Calculations on HF₂⁻-mediated Ga–N bond scission in the GaN model cluster Ga(OH)₂(H₂O)-NHGa(OH)₂(H₂O) in water (3 added explicit waters, c(etchant) = 1 mol/L, via initial addition of the new group to the metal) with PBE0-D3(BJ)/SMD//B3LYP-D4 (remark: this method missed its lab check; the metal has fewer neighbors than in many solids, so may react far more easily than its film; the metal may hold too few waters; ωB97M-V's barriers on metals are below measured ones; forms with a further bridge, which can be much lower, were left out) yield a free energy of activation ΔG_act (25 °C, max. rise from reactants or any prior minimum) of 49.9 kJ/mol and a common logarithm of the transition-state theory (TST) rate per bond per second in 1 molar etchant at 25 °C of 4.0.
With ωB97M-V/SMD//B3LYP-D4, we obtain for V–O bond cleavage in VO(OH)₂-OVO(OH)₂ (a cluster model of V₂O₅) by F⁻ in aqueous solution (pathway other than the lowest located, new ligand first coordinates at the metal center, 3 additional waters treated explicitly, 1 molar etchant) (remark: this method missed its lab check; a structure keeps a stray imaginary mode; the metal has fewer neighbors than in many solids, so may react far more easily than its film; the metal may hold too few waters; ωB97M-V's barriers on metals are below measured ones; forms with a further bridge, which can be much lower, were left out) a free energy of activation ΔG_act (25 °C, max. rise from reactants or any prior minimum) of 41.7 kJ/mol.
With LC-ωPBE-D3(BJ)/SMD//B3LYP-D4, we obtain for the wet-etch scission of the Si-Si bond of the Si-rich SiN_x model cluster SiH₂(NH₂)-SiH₃ by HF (explicit solvation by 3 further H2O, 1 mol dm⁻³ etchant, by an associative mechanism) (remark: this method missed its lab check; probably overstates the barrier, as another protonated group would leave first) a free energy of activation ΔG_act (25 °C, max. rise from reactants or any prior minimum) of 99.6 kJ/mol and a common logarithm of the transition-state theory (TST) rate per bond per second in 1 molar etchant at 25 °C of -4.7.
With ωB97M-V/C-PCM//B3LYP-D4, we obtain for the aqueous cleavage of the Ge-Si bond of GeH2-Si on an edge of a ten-atom cage cut from silicon and capped with H, as on a (100) face, with Si elsewhere (a cluster model of SiGe) by F⁻ (3 extra explicit H2O, [etchant] = 1 M, direct, adduct-free alternative to the lowest pathway found) (remark: this method missed its lab check; rough, as a constrained structure stands in for a saddle; ωB97M-V's barriers for Ge and SiGe are far above those from measured etch rates) a free energy of activation ΔG_act (25 °C, max. rise from reactants or any prior minimum) of 157.0 kJ/mol.
Calculations on the wet-etch step in which aqueous HF₂⁻ and NH₄⁺ together break the Ge-Si bond of the SiGe model GeH(OH)₂-SiH₃ (3 extra explicit H2O, [preassociated etchant] = 1 M, associative alternative to the lowest-energy path found) with r²SCAN-D4/SMD//B3LYP-D4 (remark: this method missed its lab check; rough, as a constrained structure stands in for a saddle; ωB97M-V's barriers for Ge and SiGe are far above those from measured etch rates) yield a free energy of activation ΔG_act (25 °C, max. rise from reactants or any prior minimum) of 145.1 kJ/mol.
With ωB97M-V/SMD//B3LYP-D4, we obtain for the aqueous cleavage of the Si-N bond of Si(OH)3-NHSiH3 (a cluster model of silicon nitride) by water (6 further explicit waters, in pure water, an alternative to the lowest path found, associative path) (remark: this method missed its lab check; ωB97M-V's Si-N barriers are far below those from measured etch rates) a free energy of activation ΔG_act (25 °C, max. rise from reactants or any prior minimum) of 77.5 kJ/mol.
Calculations on the aqueous cleavage of the Si-O bond of Si(OH)2F-OSiH3 (a cluster model of SiO2) by H3PO4 with H3O⁺ (3 further explicit waters, etchant at 1 mol/L, its parts already together, an alternative to the lowest path found, associative path) with PBE0-D3(BJ)/SMD//B3LYP-D4 (remark: this method missed its lab check) yield a free energy of activation ΔG_act (25 °C, max. rise from reactants or any prior minimum) of 70.9 kJ/mol.
Calculations on aqueous Si-Cl bond hydrolysis in the halogen-etched Si model cluster Si(SiH₃)₃-Cl (associative reaction in pure water with 4 more waters included explicitly) with ωB97M-V/SMD//B3LYP-D4 (remark: this method missed its lab check) yield a free energy of activation ΔG_act (25 °C, max. rise from reactants or any prior minimum) of 27.8 kJ/mol and a log10 k (Eyring, per bond, k in s⁻¹, 25 °C, pure water) of 7.9.
Calculations on Ge–Si bond cleavage in GeH₂(SiH₃)-SiH₃ (a cluster model of SiGe) by F⁻ in aqueous solution (2 extra explicit H2O, [etchant] = 1 M, direct, adduct-free alternative to the lowest pathway found) with DLPNO-CCSD(T)/CBS//B3LYP-D4 plus ωB97M-V/SMD solvation (remark: this method missed its lab check; ωB97M-V's barriers for Ge and SiGe are far above those from measured etch rates) yield a free energy of activation ΔG_act (25 °C, max. rise from reactants or any prior minimum) of 173.4 kJ/mol.
Calculations on the aqueous cleavage of the Si-Sb bond of SiH2(OH)-SbH2 (a cluster model of antimony-doped silicon) by F⁻ with NH4⁺ (3 further explicit waters, etchant at 1 mol/L, its parts already together, associative path) with ωB97M-V/C-PCM//B3LYP-D4 (remark: this method missed its lab check; the vibrations don't confirm a saddle) yield a free energy of activation ΔG_act (25 °C, max. rise from reactants or any prior minimum) of 38.3 kJ/mol and a base-10 logarithm of the per-bond Eyring rate in s⁻¹ at 25 °C and a pre-associated etchant concentration of 1 mol L⁻¹ of 6.1.
Calculations on the wet-etch step in which aqueous F⁻ breaks the Si-Cl bond of Si(SiH₃)₃-Cl (a model cluster for silicon previously etched with a halogen) (explicit solvation by 6 further H2O, 1 mol dm⁻³ etchant, by an associative mechanism) with ωB97M-V/SMD//B3LYP-D4 (remark: this method missed its lab check; rough, as its top isn't a saddle) yield a free energy of activation ΔG_act (25 °C, max. rise from reactants or any prior minimum) of 22.5 kJ/mol, a common logarithm of the transition-state theory (TST) rate per bond per second in 1 molar etchant at 25 °C of 8.9 and a per-bond log_10(k_TST/L mol⁻¹ s⁻¹) at 25 °C in the dilute limit of 8.9.
With LC-ωPBE-D3(BJ)/SMD//B3LYP-D4, we obtain for the aqueous cleavage of the Ga-O bond of Ga(OH)2(H2O)-OIn(OH)2(H2O) (a cluster model of an oxide of In, Ga, Zn or Sn, such as IGZO or ITO) by HF2⁻ (3 added explicit waters, c(etchant) = 1 mol/L, via initial addition of the new group to the metal) (remark: this method missed its lab check; rough, as its top isn't a saddle; the metal has fewer neighbors than in many solids, so may react far more easily than its film; the metal may hold too few waters; ωB97M-V's barriers on metals are below measured ones; forms with a further bridge, which can be much lower, were left out) a free energy of activation ΔG_act (25 °C, max. rise from reactants or any prior minimum) of 29.8 kJ/mol and a common logarithm of the transition-state theory (TST) rate per bond per second in 1 molar etchant at 25 °C of 7.6.
With ωB97M-V/C-PCM//B3LYP-D4, we obtain for OH⁻-mediated Sc–O bond scission in the Sc₂O₃ model cluster ScF₂(H₂O)-OSc(OH)₂(H₂O) in water (hydrolysis in 1 M etchant with 3 extra explicit solvent waters) (remark: this method missed its lab check; the metal has fewer neighbors than in many solids, so may react far more easily than its film; the metal may hold too few waters; ωB97M-V's barriers on metals are below measured ones; forms with a further bridge, which can be much lower, were left out) a free energy of activation ΔG_act (25 °C, max. rise from reactants or any prior minimum) of 44.0 kJ/mol and a common logarithm of the transition-state theory (TST) rate per bond per second in 1 molar etchant at 25 °C of 5.1.
Calculations on OH⁻-mediated Si–Ge bond scission in the SiGe model cluster SiH₂(GeH₃)-GeH₃ in water (no further explicit waters, etchant at 1 mol/L, an alternative to the lowest path found, direct path with no adduct) with LC-ωPBE-D3(BJ)/SMD//B3LYP-D4 (remark: this method missed its lab check; with so few waters the barrier may be far off; ωB97M-V's barriers for Ge and SiGe are far above those from measured etch rates) yield a free energy of activation ΔG_act (25 °C, max. rise from reactants or any prior minimum) of 38.4 kJ/mol.
With r²SCAN-D4/SMD//B3LYP-D4, we obtain for OH⁻-mediated Si–Ge bond scission in the SiGe model cluster SiH(GeH₃)(SiH₃)-GeH₃ in water (explicit solvation by 3 further H2O, 1 mol dm⁻³ etchant, by an associative mechanism) (remark: this method missed its lab check; ωB97M-V's barriers for Ge and SiGe are far above those from measured etch rates) a free energy of activation ΔG_act (25 °C, max. rise from reactants or any prior minimum) of 52.2 kJ/mol and a common logarithm of the transition-state theory (TST) rate per bond per second in 1 molar etchant at 25 °C of 3.6.
With PBE0-D3(BJ)/SMD//B3LYP-D4, we obtain for hydrolytic cleavage of the Si-C linkage of Si(OH)₃-C₂H₅ by H₃O⁺(aq) (cluster model, low-k film as deposited or plasma-treated) (3 extra explicit H2O, [etchant] = 1 M, direct, adduct-free alternative to the lowest pathway found) (remark: this method missed its lab check; probably too high, as the hydronium must stay beside the bond) a free energy of activation ΔG_act (25 °C, max. rise from reactants or any prior minimum) of 189.4 kJ/mol.
With PBE0-D3(BJ)/SMD//B3LYP-D4, we obtain for strained SiO₂ etching by H₂PO₄⁻(aq) (ring cluster Si(OH)₂O(SiH₂O)₂, Si-O bond broken at Si(OH)₂-O) (explicit solvation by 3 further H2O, 1 mol dm⁻³ etchant, by an associative mechanism) (remark: this method missed its lab check) a free energy of activation ΔG_act (25 °C, max. rise from reactants or any prior minimum) of 55.3 kJ/mol and a common logarithm of the transition-state theory (TST) rate per bond per second in 1 molar etchant at 25 °C of 3.1.
With DLPNO-CCSD(T)/CBS//B3LYP-D4 plus ωB97M-V/SMD solvation, we obtain for the aqueous oxidation of the Si-H bond of Si(CH3)3-H (a cluster model of hydrogen-rich SiC or SiCO) by HO2⁻ (stepwise oxidative pathway, 1 M etchant, 3 added explicit waters) (remark: this method missed its lab check) a free energy of activation ΔG_act (25 °C, max. rise from reactants or any prior minimum) of 108.0 kJ/mol and a common logarithm of the transition-state theory (TST) rate per bond per second in 1 molar etchant at 25 °C of -6.1.
With ωB97M-V/C-PCM//B3LYP-D4, we obtain for the aqueous cleavage of the Si-O bond of Si-OH at a bridgehead of the cage Si(OSiH2O)3SiH (a cluster model of SiO2) by OH⁻ (explicit solvation by 3 further H2O, 1 mol dm⁻³ etchant, by an associative mechanism) (remark: this method missed its lab check) a free energy of activation ΔG_act (25 °C, max. rise from reactants or any prior minimum) of 67.0 kJ/mol and a common logarithm of the transition-state theory (TST) rate per bond per second in 1 molar etchant at 25 °C of 1.1.
Calculations on aqueous In-As scission with HF as the etching species (In(OH)₂(H₂O)-AsH₂ cluster for InAs) (pathway other than the lowest located, new ligand first coordinates at the metal center, 6 additional waters treated explicitly, 1 molar etchant) with ωB97M-V/SMD//B3LYP-D4 (remark: this method missed its lab check; rough, as a constrained structure stands in for a saddle; the metal has fewer neighbors than in many solids, so may react far more easily than its film; the metal may hold too few waters; ωB97M-V's barriers on metals are below measured ones) yield a free energy of activation ΔG_act (25 °C, max. rise from reactants or any prior minimum) of 92.4 kJ/mol.
Calculations on the aqueous cleavage of the Sc-N bond of ScCl2(H2O)-NHSc(OH)2(H2O) (a cluster model of ScN) by H2O2 (keeping its O-O bond) (3 further explicit waters, etchant at 1 mol/L, a path on which the metal first binds the new group) with ωB97M-V/SMD//B3LYP-D4 (remark: this method missed its lab check; rough, as its top isn't a saddle; the metal has fewer neighbors than in many solids, so may react far more easily than its film; the metal may hold too few waters; ωB97M-V's barriers on metals are below measured ones; forms with a further bridge, which can be much lower, were left out) yield a free energy of activation ΔG_act (25 °C, max. rise from reactants or any prior minimum) of 60.6 kJ/mol and a common logarithm of the transition-state theory (TST) rate per bond per second in 1 molar etchant at 25 °C of 2.2.
Calculations on Si-Si cleavage by OH⁻(aq) in silicon modeled as the Si(OH)₃-Si(OH)₃ cluster (explicit solvation by 3 further H2O, 1 mol dm⁻³ etchant, by an associative mechanism) with LC-ωPBE-D3(BJ)/SMD//B3LYP-D4 (remark: this method missed its lab check; B3LYP-D4 and ωB97M-V disagree, so the saddle may be misplaced) yield a free energy of activation ΔG_act (25 °C, max. rise from reactants or any prior minimum) of 65.6 kJ/mol and a common logarithm of the transition-state theory (TST) rate per bond per second in 1 molar etchant at 25 °C of 1.3.
With PBE0-D3(BJ)/SMD//B3LYP-D4, we obtain for Ge–Si bond cleavage in GeH₂F-SiH₃ (a cluster model of SiGe) by F⁻ in aqueous solution (direct mechanism with no adduct intermediate, 3 additional explicit waters, etchant concentration 1 mol/L) (remark: this method missed its lab check; ωB97M-V's barriers for Ge and SiGe are far above those from measured etch rates) a free energy of activation ΔG_act (25 °C, max. rise from reactants or any prior minimum) of 148.7 kJ/mol and a common logarithm of the transition-state theory (TST) rate per bond per second in 1 molar etchant at 25 °C of -13.3.
Calculations on aqueous-phase H₃PO₄ attack cleaving the W–N linkage of the WO₂(OH)-NHWO₂OH cluster representing an oxidized tungsten nitride surface (3 added explicit waters, c(etchant) = 1 mol/L, via initial addition of the new group to the metal) with ωB97M-V/C-PCM//B3LYP-D4 (remark: this method missed its lab check; the vibrations don't confirm a saddle; the metal has fewer neighbors than in many solids, so may react far more easily than its film; the metal may hold too few waters; ωB97M-V's barriers on metals are below measured ones; forms with a further bridge, which can be much lower, were left out) yield a free energy of activation ΔG_act (25 °C, max. rise from reactants or any prior minimum) of 37.5 kJ/mol and a common logarithm of the transition-state theory (TST) rate per bond per second in 1 molar etchant at 25 °C of 6.2.
With ωB97M-V/SMD//B3LYP-D4, we obtain for the aqueous cleavage of the Si-C bond of Si(OH)2F-CH2SiH3 (a cluster model of SiC or SiCO) by water (helped by ethylenediamine) (3 extra explicit H2O, [etchant] = 1 M, associative alternative to the lowest pathway found) (remark: this method missed its lab check) a free energy of activation ΔG_act (25 °C, max. rise from reactants or any prior minimum) of 119.3 kJ/mol.
With DLPNO-CCSD(T)/CBS//B3LYP-D4 plus ωB97M-V/SMD solvation, we obtain for the reaction of aqueous HF₂⁻ with SiH₂(SiH₃)-Br (a cluster model of Si after halogen etching) that breaks the Si-Br bond (explicit solvation by 3 further H2O, 1 mol dm⁻³ etchant, by an associative mechanism) (remark: this method missed its lab check; rough, as its top isn't a saddle) a free energy of activation ΔG_act (25 °C, max. rise from reactants or any prior minimum) of 27.0 kJ/mol and a common logarithm of the transition-state theory (TST) rate per bond per second in 1 molar etchant at 25 °C of 8.1.
With r²SCAN-D4/SMD//B3LYP-D4, we obtain for acid hydrolysis of the W–O bond in the WO₃ cluster model WO₂(OH)-OWO₂OH by aqueous H₃O⁺ (hydrolysis in 1 M etchant with 4 extra explicit solvent waters) (remark: this method missed its lab check; the vibrations don't confirm a saddle; the metal has fewer neighbors than in many solids, so may react far more easily than its film; the metal may hold too few waters; ωB97M-V's barriers on metals are below measured ones; forms with a further bridge, which can be much lower, were left out) a free energy of activation ΔG_act (25 °C, max. rise from reactants or any prior minimum) of 43.1 kJ/mol and a common logarithm of the transition-state theory (TST) rate per bond per second in 1 molar etchant at 25 °C of 5.2.
Calculations on Si-H bond cleavage in SiH(SiH₃)₂-H (Si cluster model) by aqueous F⁻ (without additional explicit water molecules, etchant 1 mol L⁻¹, associative route) with LC-ωPBE-D3(BJ)/SMD//B3LYP-D4 (remark: this method missed its lab check; rough, as its top isn't a saddle; with so few waters the barrier may be far off) yield a free energy of activation ΔG_act (25 °C, max. rise from reactants or any prior minimum) of 87.7 kJ/mol and a common logarithm of the transition-state theory (TST) rate per bond per second in 1 molar etchant at 25 °C of -2.6.
Calculations on the wet-etch reaction in which aqueous OH⁻ breaks the Ge-Ge bond of germanium modeled as a GeH₂(GeH₃)-GeH₃ cluster (no further explicit waters, etchant at 1 mol/L, an alternative to the lowest path found, direct path with no adduct) with ωB97M-V/SMD//B3LYP-D4 (remark: this method missed its lab check; with so few waters the barrier may be far off; ωB97M-V's barriers for Ge and SiGe are far above those from measured etch rates) yield a free energy of activation ΔG_act (25 °C, max. rise from reactants or any prior minimum) of 75.6 kJ/mol.
Calculations on the aqueous oxidation of the Si-H bond of Si-H at a corner of a ten-atom cage cut from silicon and capped with H, as on a (111) face (a cluster model of silicon) by peracetic acid (3 further explicit waters, etchant at 1 mol/L, an alternative to the lowest path found, multistep oxidation) with LC-ωPBE-D3(BJ)/SMD//B3LYP-D4 (remark: this method missed its lab check) yield a free energy of activation ΔG_act (25 °C, max. rise from reactants or any prior minimum) of 162.3 kJ/mol.
Calculations on the aqueous oxidation of the Si-P bond of SiH2(OH)-PH2 (a cluster model of phosphorus-doped silicon) by peracetic acid with HF (3 further explicit H2O molecules, [etchant] 1 M, preassociated, alternative path, multistep oxidation pathway) with PBE0-D3(BJ)/SMD//B3LYP-D4 (remark: this method missed its lab check; the vibrations don't confirm a saddle) yield a free energy of activation ΔG_act (25 °C, max. rise from reactants or any prior minimum) of 68.2 kJ/mol.
With LC-ωPBE-D3(BJ)/SMD//B3LYP-D4, we obtain for the aqueous cleavage of the In-O bond of In(OH)2(H2O)-OGa(OH)2(H2O) (a cluster model of an oxide of In, Ga, Zn or Sn, such as IGZO or ITO) by oxalic acid (3 further explicit waters, etchant at 1 mol/L, a path on which the metal first binds the new group) (remark: this method missed its lab check; the metal has fewer neighbors than in many solids, so may react far more easily than its film; the metal may hold too few waters; ωB97M-V's barriers on metals are below measured ones; forms with a further bridge, which can be much lower, were left out) a free energy of activation ΔG_act (25 °C, max. rise from reactants or any prior minimum) of 52.2 kJ/mol and a common logarithm of the transition-state theory (TST) rate per bond per second in 1 molar etchant at 25 °C of 3.6.